DFT results

S₅Sc₆ [C2/m] by r²SCAN => elongation of the equilibrium shape 1, flatness of the equilibrium shape 1.001, share of the equilibrium shape on its main form of face 67 %, mean surface energy of the equilibrium shape 0.70 J/m², formation energy of a 5 nm particle -1.803 eV per atom, sphericity of the equilibrium shape 0.81
HNdNiSn [Pnma] by r2SCAN+rVV10 => elongation of the equilibrium shape 1.06, flatness of the equilibrium shape 1.001, share of the equilibrium shape on its main form of face 25 %, mean surface energy of the equilibrium shape 1.33 J/m², formation energy of a 5 nm particle -0.504 eV per atom, sphericity of the equilibrium shape 0.96
As₃Sc₄Se [Cmmm] by r2SCAN+rVV10 => elongation of the equilibrium shape 1.04, flatness of the equilibrium shape 1, mean surface energy of the equilibrium shape 0.852 J/m², formation energy of a 5 nm particle -1.560 eV per atom, sphericity of the equilibrium shape 0.81
BiInTe₂ [R3̄m] by r2SCAN+rVV10 => elongation of the equilibrium shape 1, flatness of the equilibrium shape 1.17, share of the equilibrium shape on its main form of face 33 %, mean surface energy of the equilibrium shape 0.39 J/m², formation energy of a 5 nm particle -0.188 eV per atom, sphericity of the equilibrium shape 0.95
Sc3BC3 [P4/mmm] by r²SCAN => elongation of the equilibrium shape 1.46, flatness of the equilibrium shape 1, share of the equilibrium shape on its main form of face 56 %, mean surface energy of the equilibrium shape 1.49 J/m², formation energy of a 5 nm particle -0.519 eV per atom, sphericity of the equilibrium shape 0.86
Nb₅Pd₂ [I4/mmm] by r2SCAN+rVV10 => elongation of the equilibrium shape 1, flatness of the equilibrium shape 1.21, share of the equilibrium shape on its main form of face 24.3 %, mean surface energy of the equilibrium shape 2.48 J/m², formation energy of a 5 nm particle 0.139 eV per atom, sphericity of the equilibrium shape 0.95
C₄TaTi₄ [I4/m] by r²SCAN => elongation of the equilibrium shape 1, flatness of the equilibrium shape 1.14, share of the equilibrium shape on its main form of face 62.7 %, mean surface energy of the equilibrium shape 2.04 J/m², formation energy of a 5 nm particle -0.681 eV per atom, sphericity of the equilibrium shape 0.82
Sc6Te2S3 [C2/m] by r²SCAN => elongation of the equilibrium shape 1.02, flatness of the equilibrium shape 1.019, share of the equilibrium shape on its main form of face 65 %, mean surface energy of the equilibrium shape 0.56 J/m², formation energy of a 5 nm particle -1.451 eV per atom, sphericity of the equilibrium shape 0.81
Sc₉Te₂ [Cmc2₁] by r2SCAN+rVV10 => elongation of the equilibrium shape 1.03, flatness of the equilibrium shape 1.16, share of the equilibrium shape on its main form of face 23 %, mean surface energy of the equilibrium shape 1.27 J/m², formation energy of a 5 nm particle -0.283 eV per atom, sphericity of the equilibrium shape 0.95
Ta4SiTe4 [Pbam] by r2SCAN+rVV10 => elongation of the equilibrium shape 8.36, flatness of the equilibrium shape 1.068, share of the equilibrium shape on its main form of face 56 %, mean surface energy of the equilibrium shape 0.23 J/m², formation energy of a 5 nm particle -0.502 eV per atom, sphericity of the equilibrium shape 0.61
Li5Ni2CuN3 [Amm2] by r²SCAN => elongation of the equilibrium shape 3.31, flatness of the equilibrium shape 1.007, mean surface energy of the equilibrium shape 0.71 J/m², formation energy of a 5 nm particle -0.292 eV per atom
Ag₅Sb [Cmmm] by r2SCAN+rVV10 => elongation of the equilibrium shape 1.01, flatness of the equilibrium shape 1.08, mean surface energy of the equilibrium shape 0.991 J/m², formation energy of a 5 nm particle 0.175 eV per atom, sphericity of the equilibrium shape 0.96
CuGa₅Te₈ [P4̄2m] by r2SCAN+rVV10 => elongation of the equilibrium shape 1, flatness of the equilibrium shape 1.352, share of the equilibrium shape on its main form of face 28 %, mean surface energy of the equilibrium shape 0.49 J/m², formation energy of a 5 nm particle -0.245 eV per atom, sphericity of the equilibrium shape 0.94
BCo₄La [P6/mmm] by r²SCAN => elongation of the equilibrium shape 1.01, flatness of the equilibrium shape 1, share of the equilibrium shape on its main form of face 43 %, mean surface energy of the equilibrium shape 1.725 J/m², formation energy of a 5 nm particle 0.075 eV per atom, sphericity of the equilibrium shape 0.97
Hf₂Sb₃Sc₃ [P6₃/mcm] by r2SCAN+rVV10 => elongation of the equilibrium shape 1.04, flatness of the equilibrium shape 1, share of the equilibrium shape on its main form of face 45 %, mean surface energy of the equilibrium shape 1.447 J/m², formation energy of a 5 nm particle -0.589 eV per atom, sphericity of the equilibrium shape 0.94
Y3Ru2Hg [P4/mmm] by r²SCAN => elongation of the equilibrium shape 1, flatness of the equilibrium shape 1.38, share of the equilibrium shape on its main form of face 27 %, mean surface energy of the equilibrium shape 1.291 J/m², formation energy of a 5 nm particle -0.227 eV per atom, sphericity of the equilibrium shape 0.94